Simulation summary

| compound | space group | experiment | functional | electron mobility at 300 K (mean over directions) [cm²/(V s)] | electron mobility at 300 K (along the stress) [cm²/(V s)] | electron mobility at 300 K (across the stress, on average) [cm²/(V s)] | hole mobility at 300 K (mean over directions) [cm²/(V s)] | hole mobility at 300 K (along the stress) [cm²/(V s)] | hole mobility at 300 K (across the stress, on average) [cm²/(V s)] |
|---|---|---|---|---|---|---|---|---|---|
| AlN | Fm-3m | AlN (P63mc): electron mobility 426 cm²/(V s); AlN (wurtzite, P63mc): hole mobility 14 cm²/(V s) (300 K, intrinsic) | PBEsol on HSE06 bands + SOC | 797.1 | 797.1 | 797.1 | 70.16 | 70.16 | 70.16 |